Simulation summary

Task: estimate the HSE06 (partly with r2SCAN force constants) + T-matrix and Boltzmann transport result for Si_As in zinc blende boron arsenide (charge state -1, free-carrier scattering neglected, defect concentration 1 × 10²⁰ cm⁻³) (remark: the same calculation in r2SCAN missed its lab check on dopants that give free carriers).
Answer: average phonon-defect scattering rate at 1.5 THz due to force-constant changes only 0.0025 ns⁻¹, average phonon-defect scattering rate at 2 THz due to force-constant changes only 0.0090 ns⁻¹, average phonon-defect scattering rate at 3 THz due to force-constant changes only 0.074 ns⁻¹, average phonon-defect scattering rate at 4 THz due to force-constant changes only 0.71 ns⁻¹, average phonon-defect scattering rate at 6 THz due to force-constant changes only 3.5 ns⁻¹ and average phonon-defect scattering rate at 8 THz due to force-constant changes only 3.9 ns⁻¹

Task: estimate the r2SCAN + T-matrix and Boltzmann transport result for Ir_C in 3C-silicon carbide (charge state +1, free-carrier scattering neglected, defect concentration 1 × 10²⁰ cm⁻³) (remark: this method missed its lab check on dopants that give free carriers; the defect's scattering is probably a little low).
Answer: average phonon-defect scattering rate at 2 THz due to force-constant changes only 0.10 ns⁻¹, average phonon-defect scattering rate at 3 THz due to force-constant changes only 0.56 ns⁻¹, average phonon-defect scattering rate at 4 THz due to force-constant changes only 2.2 ns⁻¹, average phonon-defect scattering rate at 6 THz due to force-constant changes only 100 ns⁻¹, average phonon-defect scattering rate at 8 THz due to force-constant changes only 120 ns⁻¹ and average phonon-defect scattering rate at 12 THz due to force-constant changes only 92 ns⁻¹

Q: What does HSE06 (partly with r2SCAN force constants) + T-matrix and Boltzmann transport give for O on C's site in C (Fd-3m) (charge -2, no free-carrier scattering, 1e20 defects/cm³) (remark: the same calculation in r2SCAN missed its lab check on dopants that give free carriers; from a small supercell, whose images affect the defect strongly)?
A: The average phonon-defect scattering rate at 4 THz due to force-constant changes only is 0.49 ns⁻¹, the average phonon-defect scattering rate at 6 THz due to force-constant changes only is 3.1 ns⁻¹, the average phonon-defect scattering rate at 8 THz due to force-constant changes only is 19 ns⁻¹, the average phonon-defect scattering rate at 12 THz due to force-constant changes only is 140 ns⁻¹, the average phonon-defect scattering rate at 16 THz due to force-constant changes only is 160 ns⁻¹ and the average phonon-defect scattering rate at 24 THz due to force-constant changes only is 110 ns⁻¹.

Task: estimate the r2SCAN + T-matrix and Boltzmann transport result for Al_Hf in m-hafnium oxide (charge state -1, free-carrier scattering neglected, defect concentration 1 × 10²⁰ cm⁻³) (remark: this method missed its lab check on dopants that give free carriers; the defect's scattering is probably a little low; the host's anharmonic force constants fit less well than usual).
Answer: average phonon-defect scattering rate at 1.5 THz due to force-constant changes only 4.0 ns⁻¹, average phonon-defect scattering rate at 2 THz due to force-constant changes only 28 ns⁻¹, average phonon-defect scattering rate at 3 THz due to force-constant changes only 85 ns⁻¹, average phonon-defect scattering rate at 4 THz due to force-constant changes only 66 ns⁻¹, average phonon-defect scattering rate at 6 THz due to force-constant changes only 69 ns⁻¹ and average phonon-defect scattering rate at 8 THz due to force-constant changes only 87 ns⁻¹

Task: estimate the HSE06 (partly with r2SCAN force constants) + T-matrix and Boltzmann transport result for interstitial F in wurtzite BeO (P63mc) (charge -1, no free-carrier scattering, 1e20 defects/cm³) (remark: the same calculation in r2SCAN missed its lab check on dopants that give free carriers; the defect's scattering is probably a little low).
Answer: average phonon-defect scattering rate at 3 THz due to force-constant changes only 2.1 ns⁻¹, average phonon-defect scattering rate at 4 THz due to force-constant changes only 7.5 ns⁻¹, average phonon-defect scattering rate at 6 THz due to force-constant changes only 53 ns⁻¹, average phonon-defect scattering rate at 8 THz due to force-constant changes only 180 ns⁻¹, average phonon-defect scattering rate at 12 THz due to force-constant changes only 180 ns⁻¹ and average phonon-defect scattering rate at 16 THz due to force-constant changes only 190 ns⁻¹

Q: What does r2SCAN + T-matrix and Boltzmann transport give for H_i in zinc blende indium arsenide (charge state +1, free-carrier scattering neglected, defect concentration 1 × 10²⁰ cm⁻³) (remark: this method missed its lab check on dopants that give free carriers; the defect's scattering is probably a little low; the host's gap nearly or wholly closes in this functional; rough, as an atom is too loosely held to be harmonic)?
A: The average phonon-defect scattering rate at 0.5 THz due to force-constant changes only is 0.30 ns⁻¹, the average phonon-defect scattering rate at 1 THz due to force-constant changes only is 26 ns⁻¹, the average phonon-defect scattering rate at 1.5 THz due to force-constant changes only is 45 ns⁻¹ and the average phonon-defect scattering rate at 2 THz due to force-constant changes only is 30 ns⁻¹.

Q: What does HSE06 (partly with r2SCAN force constants) + T-matrix and Boltzmann transport give for P_O in wurtzite zinc oxide (P63mc, hexagonal) (charge 0, 1 unpaired e⁻, defect conc. 1E20/cm³) (remark: the same calculation in r2SCAN missed its lab check; leaves out scattering by the defect's spin or reorientation; the change in the bonds probably reaches beyond the atoms calculated)?
A: The average phonon-defect scattering rate at 1.5 THz due to force-constant changes only is 20 ns⁻¹, the average phonon-defect scattering rate at 2 THz due to force-constant changes only is 72 ns⁻¹, the average phonon-defect scattering rate at 3 THz due to force-constant changes only is 79 ns⁻¹ and the average phonon-defect scattering rate at 4 THz due to force-constant changes only is 60 ns⁻¹.

Task: estimate the HSE06 (partly with r2SCAN force constants) + T-matrix and Boltzmann transport result for interstitial H in zinc-blende AlP (F-43m) (charge +1, no free-carrier scattering, 1e20 defects/cm³) (remark: the same calculation in r2SCAN missed its lab check on dopants that give free carriers; the defect's scattering is probably a little low; rough, as an atom is too loosely held to be harmonic).
Answer: average phonon-defect scattering rate at 1 THz due to force-constant changes only 1.1 ns⁻¹, average phonon-defect scattering rate at 1.5 THz due to force-constant changes only 12 ns⁻¹, average phonon-defect scattering rate at 2 THz due to force-constant changes only 140 ns⁻¹, average phonon-defect scattering rate at 3 THz due to force-constant changes only 96 ns⁻¹, average phonon-defect scattering rate at 4 THz due to force-constant changes only 73 ns⁻¹ and average phonon-defect scattering rate at 6 THz due to force-constant changes only 49 ns⁻¹

Q: What does r2SCAN + T-matrix and Boltzmann transport give for Ca on Al's site in wurtzite AlN (P63mc) (charge -1, no free-carrier scattering, 1e20 defects/cm³) (remark: this method missed its lab check on dopants that give free carriers; the defect's scattering is probably a little low)?
A: The average phonon-defect scattering rate at 2 THz due to force-constant changes only is 0.68 ns⁻¹, the average phonon-defect scattering rate at 3 THz due to force-constant changes only is 4.6 ns⁻¹, the average phonon-defect scattering rate at 4 THz due to force-constant changes only is 27 ns⁻¹, the average phonon-defect scattering rate at 6 THz due to force-constant changes only is 200 ns⁻¹, the average phonon-defect scattering rate at 8 THz due to force-constant changes only is 90 ns⁻¹ and the average phonon-defect scattering rate at 12 THz due to force-constant changes only is 40 ns⁻¹.

Task: estimate the HSE06 (partly with r2SCAN force constants) + T-matrix and Boltzmann transport result for Nb_Mg in magnesium oxide (Fm-3m, cubic) (charge state +3, free-carrier scattering neglected, defect concentration 1 × 10²⁰ cm⁻³) (remark: the same calculation in r2SCAN missed its lab check on dopants that give free carriers; the defect's scattering is probably a little low).
Answer: average phonon-defect scattering rate at 2 THz due to force-constant changes only 0.61 ns⁻¹, average phonon-defect scattering rate at 3 THz due to force-constant changes only 2.9 ns⁻¹, average phonon-defect scattering rate at 4 THz due to force-constant changes only 7.3 ns⁻¹, average phonon-defect scattering rate at 6 THz due to force-constant changes only 75 ns⁻¹, average phonon-defect scattering rate at 8 THz due to force-constant changes only 160 ns⁻¹ and average phonon-defect scattering rate at 12 THz due to force-constant changes only 230 ns⁻¹

Task: estimate the r2SCAN + T-matrix and Boltzmann transport result for C_Ga in cubic gallium arsenide (charge 0, 1 unpaired e⁻, defect conc. 1E20/cm³) (remark: this method missed its lab check; leaves out scattering by the defect's spin or reorientation; the change in the bonds probably reaches beyond the atoms calculated).
Answer: average phonon-defect scattering rate at 0.5 THz due to force-constant changes only 0.055 ns⁻¹, average phonon-defect scattering rate at 1 THz due to force-constant changes only 1.1 ns⁻¹, average phonon-defect scattering rate at 1.5 THz due to force-constant changes only 9.4 ns⁻¹, average phonon-defect scattering rate at 2 THz due to force-constant changes only 34 ns⁻¹, average phonon-defect scattering rate at 3 THz due to force-constant changes only 38 ns⁻¹ and average phonon-defect scattering rate at 4 THz due to force-constant changes only 26 ns⁻¹

Task: estimate the PBEsol (partly with r2SCAN force constants) + T-matrix and Boltzmann transport result for As_Ga in wurtzite gallium nitride (P63mc, hexagonal) (neutral, defect concentration 1 × 10²⁰ cm⁻³) (remark: the same calculation in r2SCAN missed its lab check).
Answer: average phonon-defect scattering rate at 1 THz due to force-constant changes only 0.23 ns⁻¹, average phonon-defect scattering rate at 1.5 THz due to force-constant changes only 1.4 ns⁻¹, average phonon-defect scattering rate at 2 THz due to force-constant changes only 6.5 ns⁻¹, average phonon-defect scattering rate at 3 THz due to force-constant changes only 110 ns⁻¹, average phonon-defect scattering rate at 4 THz due to force-constant changes only 65 ns⁻¹ and average phonon-defect scattering rate at 6 THz due to force-constant changes only 49 ns⁻¹

Q: What does PBEsol (partly with r2SCAN force constants) + T-matrix and Boltzmann transport give for interstitial Ni in zinc-blende BP (F-43m) (neutral, 1e20 defects/cm³) (remark: the same calculation in r2SCAN missed its lab check)?
A: The average phonon-defect scattering rate at 1.5 THz due to force-constant changes only is 0.091 ns⁻¹, the average phonon-defect scattering rate at 2 THz due to force-constant changes only is 0.31 ns⁻¹, the average phonon-defect scattering rate at 3 THz due to force-constant changes only is 1.9 ns⁻¹, the average phonon-defect scattering rate at 4 THz due to force-constant changes only is 7.9 ns⁻¹, the average phonon-defect scattering rate at 6 THz due to force-constant changes only is 87 ns⁻¹ and the average phonon-defect scattering rate at 8 THz due to force-constant changes only is 51 ns⁻¹.

Task: estimate the r2SCAN + T-matrix and Boltzmann transport result for Ta on Si's site in diamond cubic Si (Fd-3m) (charge +1, Ta relaxed off the site, no free-carrier scattering, 1e20 defects/cm³) (remark: this method missed its lab check on dopants that give free carriers).
Answer: average phonon-defect scattering rate at 1 THz due to force-constant changes only 0.25 ns⁻¹, average phonon-defect scattering rate at 1.5 THz due to force-constant changes only 1.4 ns⁻¹, average phonon-defect scattering rate at 2 THz due to force-constant changes only 5.8 ns⁻¹, average phonon-defect scattering rate at 3 THz due to force-constant changes only 92 ns⁻¹, average phonon-defect scattering rate at 4 THz due to force-constant changes only 140 ns⁻¹ and average phonon-defect scattering rate at 6 THz due to force-constant changes only 100 ns⁻¹

Q: What does PBEsol (partly with r2SCAN force constants) + T-matrix and Boltzmann transport give for P_Al in cubic aluminum arsenide (charge state +2, free-carrier scattering neglected, defect concentration 1 × 10²⁰ cm⁻³) (remark: the same calculation in r2SCAN missed its lab check on dopants that give free carriers; the defect's scattering is probably a little low)?
A: The average phonon-defect scattering rate at 0.5 THz due to force-constant changes only is 0.0039 ns⁻¹, the average phonon-defect scattering rate at 1 THz due to force-constant changes only is 0.12 ns⁻¹, the average phonon-defect scattering rate at 1.5 THz due to force-constant changes only is 1.0 ns⁻¹, the average phonon-defect scattering rate at 2 THz due to force-constant changes only is 14 ns⁻¹, the average phonon-defect scattering rate at 3 THz due to force-constant changes only is 58 ns⁻¹ and the average phonon-defect scattering rate at 4 THz due to force-constant changes only is 52 ns⁻¹.

Task: estimate the r2SCAN + T-matrix and Boltzmann transport result for Pt on In's site in zinc-blende InP (F-43m) (charge -1, no free-carrier scattering, 1e20 defects/cm³) (remark: this method missed its lab check on dopants that give free carriers; the defect's scattering is probably a little low; rough, as its electronic state depends on the k-points).
Answer: average phonon-defect scattering rate at 0.5 THz due to force-constant changes only 0.10 ns⁻¹, average phonon-defect scattering rate at 1 THz due to force-constant changes only 3.0 ns⁻¹, average phonon-defect scattering rate at 1.5 THz due to force-constant changes only 58 ns⁻¹, average phonon-defect scattering rate at 2 THz due to force-constant changes only 60 ns⁻¹ and average phonon-defect scattering rate at 3 THz due to force-constant changes only 47 ns⁻¹

Q: What does r2SCAN + T-matrix and Boltzmann transport give for S_O in sapphire (alumina) (neutral, defect concentration 1 × 10²⁰ cm⁻³) (remark: this method missed its lab check)?
A: The average phonon-defect scattering rate at 2 THz due to force-constant changes only is 0.27 ns⁻¹, the average phonon-defect scattering rate at 3 THz due to force-constant changes only is 1.5 ns⁻¹, the average phonon-defect scattering rate at 4 THz due to force-constant changes only is 5.7 ns⁻¹, the average phonon-defect scattering rate at 6 THz due to force-constant changes only is 85 ns⁻¹, the average phonon-defect scattering rate at 8 THz due to force-constant changes only is 130 ns⁻¹ and the average phonon-defect scattering rate at 12 THz due to force-constant changes only is 160 ns⁻¹.

Task: estimate the HSE06 (partly with r2SCAN force constants) + T-matrix and Boltzmann transport result for Sn_Zr in monoclinic zirconia (P21/c, monoclinic) (neutral, defect concentration 1 × 10²⁰ cm⁻³) (remark: the same calculation in r2SCAN missed its lab check; the host's anharmonic force constants fit less well than usual).
Answer: average phonon-defect scattering rate at 1.5 THz due to force-constant changes only 1.5 ns⁻¹, average phonon-defect scattering rate at 2 THz due to force-constant changes only 5.6 ns⁻¹, average phonon-defect scattering rate at 3 THz due to force-constant changes only 46 ns⁻¹, average phonon-defect scattering rate at 4 THz due to force-constant changes only 34 ns⁻¹, average phonon-defect scattering rate at 6 THz due to force-constant changes only 20 ns⁻¹ and average phonon-defect scattering rate at 8 THz due to force-constant changes only 33 ns⁻¹

Q: What does HSE06 (partly with r2SCAN force constants) + T-matrix and Boltzmann transport give for P on B's site in BN (F-43m) (neutral, 1e20 defects/cm³) (remark: the same calculation in r2SCAN missed its lab check; from a small supercell, whose images affect the defect strongly)?
A: The average phonon-defect scattering rate at 3 THz due to force-constant changes only is 0.18 ns⁻¹, the average phonon-defect scattering rate at 4 THz due to force-constant changes only is 0.60 ns⁻¹, the average phonon-defect scattering rate at 6 THz due to force-constant changes only is 3.8 ns⁻¹, the average phonon-defect scattering rate at 8 THz due to force-constant changes only is 18 ns⁻¹, the average phonon-defect scattering rate at 12 THz due to force-constant changes only is 110 ns⁻¹ and the average phonon-defect scattering rate at 16 THz due to force-constant changes only is 110 ns⁻¹.

Q: What does HSE06 (partly with r2SCAN force constants) + T-matrix and Boltzmann transport give for Fe on Ga's site in alpha-Ga2O3 (R-3c) (neutral, 5 unpaired electrons, 1e20 defects/cm³) (remark: the same calculation in r2SCAN missed its lab check; leaves out scattering by the defect's spin or reorientation)?
A: The average phonon-defect scattering rate at 1.5 THz due to force-constant changes only is 0.032 ns⁻¹, the average phonon-defect scattering rate at 2 THz due to force-constant changes only is 0.12 ns⁻¹, the average phonon-defect scattering rate at 3 THz due to force-constant changes only is 0.78 ns⁻¹, the average phonon-defect scattering rate at 4 THz due to force-constant changes only is 3.2 ns⁻¹, the average phonon-defect scattering rate at 6 THz due to force-constant changes only is 2.1 ns⁻¹ and the average phonon-defect scattering rate at 8 THz due to force-constant changes only is 3.3 ns⁻¹.

Q: What does r2SCAN + T-matrix and Boltzmann transport give for Y_Ge in diamond-cubic germanium (Fd-3m, cubic) (1E20 defects/cm3 of charge -1, Y relaxes away from the ideal site, phonon scattering by carriers not included) (remark: this method missed its lab check on dopants that give free carriers; rough, as an atom is too loosely held to be harmonic)?
A: The average phonon-defect scattering rate at 0.5 THz due to force-constant changes only is 0.42 ns⁻¹, the average phonon-defect scattering rate at 1 THz due to force-constant changes only is 170 ns⁻¹, the average phonon-defect scattering rate at 1.5 THz due to force-constant changes only is 43 ns⁻¹, the average phonon-defect scattering rate at 2 THz due to force-constant changes only is 130 ns⁻¹, the average phonon-defect scattering rate at 3 THz due to force-constant changes only is 110 ns⁻¹ and the average phonon-defect scattering rate at 4 THz due to force-constant changes only is 80 ns⁻¹.

Task: estimate the HSE06 (partly with r2SCAN force constants) + T-matrix and Boltzmann transport result for Ta_In in bixbyite indium oxide (In site with C2 symmetry, charge state +2, free-carrier scattering neglected, defect concentration 1 × 10²⁰ cm⁻³) (remark: the same calculation in r2SCAN missed its lab check on dopants that give free carriers; the defect's scattering is probably a little low).
Answer: average phonon-defect scattering rate at 0.5 THz due to force-constant changes only 0.017 ns⁻¹, average phonon-defect scattering rate at 1 THz due to force-constant changes only 0.28 ns⁻¹, average phonon-defect scattering rate at 1.5 THz due to force-constant changes only 1.5 ns⁻¹, average phonon-defect scattering rate at 2 THz due to force-constant changes only 5.3 ns⁻¹, average phonon-defect scattering rate at 3 THz due to force-constant changes only 47 ns⁻¹ and average phonon-defect scattering rate at 4 THz due to force-constant changes only 55 ns⁻¹

Task: estimate the r2SCAN + T-matrix and Boltzmann transport result for Sc_Sn in rutile tin dioxide (P42/mnm, tetragonal) (charge state -1, free-carrier scattering neglected, defect concentration 1 × 10²⁰ cm⁻³) (remark: this method missed its lab check on dopants that give free carriers; the defect's scattering is probably a little low).
Answer: average phonon-defect scattering rate at 1.5 THz due to force-constant changes only 0.093 ns⁻¹, average phonon-defect scattering rate at 2 THz due to force-constant changes only 0.39 ns⁻¹, average phonon-defect scattering rate at 3 THz due to force-constant changes only 17 ns⁻¹, average phonon-defect scattering rate at 4 THz due to force-constant changes only 19 ns⁻¹, average phonon-defect scattering rate at 6 THz due to force-constant changes only 19 ns⁻¹ and average phonon-defect scattering rate at 8 THz due to force-constant changes only 32 ns⁻¹

Task: estimate the r2SCAN + T-matrix and Boltzmann transport result for Zr_In in indium gallium zinc oxide (R3m, rhombohedral) (ordered host, 1×10²⁰ defects per cm³ in charge state +1, excluding free-carrier scattering) (remark: this method missed its lab check on dopants that give free carriers; the defect's scattering is probably a little low; the change in the bonds probably reaches beyond the atoms calculated; the real, disordered material conducts heat much less well).
Answer: average phonon-defect scattering rate at 0.5 THz due to force-constant changes only 0.0024 ns⁻¹, average phonon-defect scattering rate at 1 THz due to force-constant changes only 0.038 ns⁻¹, average phonon-defect scattering rate at 1.5 THz due to force-constant changes only 0.22 ns⁻¹, average phonon-defect scattering rate at 2 THz due to force-constant changes only 9.5 ns⁻¹, average phonon-defect scattering rate at 3 THz due to force-constant changes only 28 ns⁻¹ and average phonon-defect scattering rate at 4 THz due to force-constant changes only 34 ns⁻¹